DFT results

Compound, Symmetry, System, Theory, Remark, Result
TiAlO₃, Pnma, -, SCAN, -, net spin moment 0.20 Bohr magnetons per atom
Sc₄CuC₂Sb, P6̄m2, "germanium on the antimony site, 1 in 4", optB88-vdW, "doubtful: the cells may differ in a second way, such as a distortion that only some of them made, so their differences needn't come from the stated change", average DOS within approximately ±0.4 eV of the Fermi level 0.501 states/eV per atom
HfSn2S4Se2, C2/m, "sheet, 1 layer", DFT-LDA, doubtful: the gap is so narrow that the bands may be inverted, orientationally averaged effective hole mass (harmonic average) 0.196 mₑ
Sr2Ag4In3Al, P-4m2, "neutral Sr vacancy, 30-atom cell", GGA-PBEsol, -, average DOS within approximately ±0.4 eV of the Fermi level 0.488 states/eV per atom